At the LDA level, the (11-20) surface plane of wurtzite CdO (5.5 Å film) shows an electron affinity of 5.33 eV.
According to LDA, the (100) surface plane of AsBeLi (space group #129) (9.4 Å film) has an electron affinity of 3.40 eV.
At the PBEsol level, the (001) surface of Zr2N2O (space group Pnma) (8.4 Å film) shows an electron affinity of 3.74 eV.
According to SCAN, the (111) surface plane of vacancy-ordered double perovskite Cl6PdRb2 (11.4 Å film) has an electron affinity of 5.37 eV.
According to r²SCAN, the (010) surface plane of Al2Bi3Ga (space group #44) (20.2 Å film) has an electron affinity of 4.13 eV.
At the PBE level, the (010) surface of AlB2N3 (space group Cm) (5.3 Å film) shows an electron affinity of 2.73 eV.
According to PBE0@PBE, the (110) surface plane of sphalerite TeZn (8.6 Å film) has an electron affinity of 2.62 eV. In the lab, TeZn (F-43m) shows an electron affinity of 3.5 eV (approximate value).
According to optB88-vdW, a (11-20)-oriented film of AlBN2 (about 7 Å thick ({110} on the underlying cubic axes), with Sc for the outermost Al) (remark: doubtful) has an electron affinity of 1.95 eV.
According to PBEsol, the (11-20) surface plane of HgPbS2 (space group #160) (4.1 Å film) has an electron affinity of 3.43 eV.
According to PBE, the (100) surface plane of AgInSe2 (space group #129) (7.8 Å film) has an electron affinity of 4.84 eV.
According to HSE06, the (100) surface plane of o-HfO2 (space group #29) (10.5 Å film) has an electron affinity of 2.52 eV. In experiments on HfO2 (phase not stated), the electron affinity is 2.5 eV.
At the PBE+rVV10L level, a 2D form of MoS4W (space group #8) (2 layers) (remark: doubtful) shows an electron affinity of 4.11 eV.